orthorhombic SeS (space group No. 19), Cl_S (site 2 of 2), 1 in 16 by LDA → M_tot per cell 1 μ_B, maximum site-projected spin moment 0.573 μ_B